Simulation summary

| compound | symmetry | system | method | calculated band gap Eg [eV] |
|---|---|---|---|---|
| In5CP2N2 | C2/m | - | r²SCAN | 0.00 |
| orthorhombic YZr₅Zn₆ | Immm | (001)-oriented surface, 7.1 Å thick | HSE06 | 0.00 |